ordered Hg0.5Zn0.5S, (11-20)-oriented slab, ~8 Å thick, indexed on the ordered crystal's axes, outermost S replaced by Se | MS-B86bl | calculated direct gap E_g,dir: 1.654 eV